DFT results

| compound | space group | system | theory | remark | result | measured |
|---|---|---|---|---|---|---|
| zinc-blende AlAs | F-43m | N on As's site, neutral, 1e20 defects/cm³ | PBEsol (partly with r²SCAN force constants) + T-matrix and Boltzmann transport | the same calculation in r2SCAN missed its lab check | k_L (T = 200 K) 56.0 W/(m K); k_L (T = 400 K) 30.1 W/(m K); k_L (T = 600 K) 20.5 W/(m K) | - |
| NiCp2 adsorbed on Si-terminated NiSi2(111) | - | - | rev-vdW-DF2 | - | shortest adsorbate-to-substrate C–Si bond distance 2.00 angstrom; max. Ni-C bond length (adsorbate) 2.14 angstrom; longest intra-adsorbate C-C bond length 1.59 angstrom | - |
| gas-phase dissociative ionization e⁻ + AsH2(iPr) → AsH2⁺ + iPr + 2 e⁻ | - | - | PBE0-D3(BJ)//ωB97X-D3(BJ) | not checked against measurements | thermodynamic threshold (T = 0 K) 11.86 eV | - |
| amorphous Al2O3 surface bearing 7.2 OH groups per nm² | - | MoCl5 adsorbed on a full inhibitor layer of acetic acid (bound by AcOH + OH* → C2H3O2* + H2O; 5.4 per nm²), less one molecule per cell,, surface cell area 1.11 nm², p = 10 Pa | transition-state theory on r²SCAN+rVV10 | not checked against measurements; one patch of a glass that a learned potential made; the reference layer relaxed to a lower form; the slab has a lower form; with estimated vibrations | common logarithm of the fraction of sites occupied by the intact molecule at equilibrium at 400 °C, disregarding reactions -6.7 | - |
| adsorbate-free Cu(100) surface | - | ordered monolayer of the phosphonic acid C6H7O3P (R-PO(OH)2 → RPO3* + H2, R = phenyl), 4.51 molecules per square nanometre, with 2 in the computational cell | BEEF-vdW on rev-vdW-DF2 geometries | not checked against measurements | grafting energy per molecule from the vapour onto the ungrafted surface (favourable when negative) -0.76 eV; work function of the bare surface 4.73 eV | - |
| Si | - | substitutional Se dopant, M_tot = 1 μ_B at q = +1, M_tot = 0 μ_B at q = 0 | DD-r²SCAN | - | (0/+) thermodynamic transition level above the valence band edge 0.86 eV; (0/+) thermodynamic transition level below the conduction band edge 0.29 eV | Si (Fd-3m): defect level below the conduction band = 306.63 meV (for Se, neutral substitutional donor, ground state 1s(A1), photothermal ionisation spectroscopy), defect level below the conduction band = 306.7 meV (for Se, donor, optical ionisation energy) |
| 3C-SiC | F-43m | N on C's site next to a vacancy of C, in its lowest form at each charge | r²SCAN | not checked against measurements | Ω_rel for q = +1 with E_F at the valence-band maximum -4.7 Å3; V_rel (q = +1, E_F = CBM) -5.1 Å3; (dE_f/dε_∥)_min over orientations, (001) biaxial strain, tension positive, q = +1, E_F = E_VBM -31 meV/%; upper bound over defect orientations of the formation energy change per unit tensile biaxial strain in the (001) plane, charge +1, Fermi level at VBM 329 meV/%; minimum ∂E_form/∂ε over orientations, uniaxial tension along [110] with lateral relaxation, charge state +1, Fermi level at E_v -36 meV/%; maximum strain derivative of the defect formation energy over orientations, uniaxial tension along [110], charge state +1, Fermi level at the VBM 184 meV/% | - |
| polar orthorhombic (Pca21) ZrO2 with In on 12.5% of the cation sites and Ta on 12.5% of the cation sites | - | stress-free, one quasi-random Zr24In4Ta4O64 cell, lowest unconstrained path found for polarization reversal in 32 formula units | r²SCAN+rVV10 | not checked against measurements | polarization switching barrier 36.2 meV per formula unit | - |
| bare Pt(111) | - | reaction Hf(NMe2)4 → C8H23HfN4* + H* (by C-H scission; Hf(NMe2)4 = tetrakis(dimethylamido)hafnium) at a full inhibitor layer of aniline (bound by aniline → aniline*; 1.8 per nm²), less one molecule per cell,, 1.67 nm² cell | optB88-vdW//r²SCAN+rVV10 | not checked against measurements | transition-state energy referenced to the reactants at infinite separation -1.22 eV; E_a from the adsorbed state 0.95 eV; inhibitor-induced shift in transition-state energy (inhibited minus uninhibited surface, each at its best site) 1.69 eV; ΔE, separated reactants → adsorbed products -1.80 eV | - |
| aqueous [CrOF5]⁻ | - | octahedral, singlet | ωB97M-V/SMD//B3LYP-D4 with no outer waters | - | Cr IAO atomic charge 1.70 e; average IAO charge per F ligand -0.51 e; q_IAO(O_oxo) -0.16 e | - |
| AlP | F-43m | antiphase boundary with (112) as its boundary plane, translation state displaced in-plane from the ideal structure, arithmetic mean of two crystallographically distinct boundaries | r²SCAN | not checked against measurements; the two boundaries charge each other, so it depends on their spacing | fault energy per unit area 1500 mJ/m² | - |
| TiSi | Pnma | Co-on-Ti substitution | r²SCAN | it's magnetic in only some functionals | relaxation volume in a 192-site supercell -4.5 Å3; minimum interatomic distance between the defect atom and Si 2.45 angstrom; Δr(Co), displacement of the defect atom from the site centre 0.08 angstrom; QTAIM charge of the Co defect atom 0.02 e; Co defect site moment along the supercell's total magnetic moment 1.23 μ_B | - |